Crystal	Method	Result
Si migration along O-Si⁴⁺-O at the Si(110)/SiO$_2$ interface under +3.2% strain (model A, around site 8, Si-O-Si angles 129° and 153°)	HSE06 (VASP, on a learned potential's structure, mesh: 2)	migration barrier 0.59 eV
second configuration of the Cu Σ5(310) GB with interstitial O at site 3	r2SCAN (our DFT code, on a learned potential's structure)	specific resistance 0.784 fΩ m²
Σ5 (310) CSL boundary in Cu with S-for-Cu substitution at the large-volume site	r2SCAN (our DFT code, on a learned potential's structure, cutoff ev: 520, mesh ang: 28, transmission mesh ang: 130)	specific resistance 0.899 fΩ m²
Si-site Se at the junction of amorphous Ti$_{0.50}$Si$_{0.50}$ with Si (sample no. 14, layer 2, site no. 2, local environment: 2 Ti, 3 Si)	HSE06 with spin–orbit coupling	segregation energy from the bulk -2.03 eV; shift of the electron barrier 0.248 eV
Ge hopping along CH2(for O)-Si⁴⁺-CH2(for O) at a Si(110)/SiO2 interface, model D (around 6: Si-O-Si 127° and 123°)	HSE06	formation energy relative to the atom in crystalline Si 4.91 eV; energy change in the hop -0.840 eV; migration barrier 0.34 eV
Si-site S at the junction of amorphous Ti$_{0.50}$Si$_{0.50}$ with Si (sample no. 11, layer 1, site no. 3, local environment: 6 Ti, 2 Si)	HSE06 (our DFT code, unrelaxed, k points: 2)	segregation energy from the bulk -1.87 eV; shift of the electron barrier -0.046 eV
Rh Σ19(331) GB + N (interstitial, site 1)	LDA (CP2K, on a learned potential's structure)	specific resistance 0.687 fΩ m²
a Σ9(221) grain boundary in Ir with its roomy atom taken out	r2SCAN (VASP, on a learned potential's structure, cutoff ev: 450, mesh ang: 45)	segregation energy per defect -1.32 eV; boundary energy 1.46 J/m²
C hopping along O-Si⁴⁺-O in amorphous SiO2, model A (around 79: Si-O-Si 137° and 138°)	HSE06	energy change in the hop 0.02 eV; migration barrier 2.84 eV
a (20-23) grain boundary in Ru with its roomy atom taken out	LDA (CP2K, on a learned potential's structure, grid ry: 600, mesh ang: 28, transmission mesh ang: 130)	specific resistance 0.652 fΩ m²
a Σ13(510) grain boundary in Mo with S for its roomy atom	r2SCAN (VASP, on a learned potential's structure, coarse mesh, grain ang: 14, relaxed ang: 10)	segregation energy per defect -0.94 eV
a Σ11(113) grain boundary in Ir with O in hole 1	HSE06 (our DFT code, on a learned potential's structure, mesh ang: 24)	segregation energy per defect -2.31 eV; boundary energy -2.35 J/m²